* lanthanum scandium aluminum oxide (La2ScAlO6) (space group P4/mmm), external pressure of 4 GPa: PBEsol (remark: doubtful) directional harmonic mean hole mass ⟨1/m_h*⟩⁻¹ 0.908 mₑ
* In2Al4N3Sb3 (space group P3m1): rVV10 volume 19.7 Å3/atom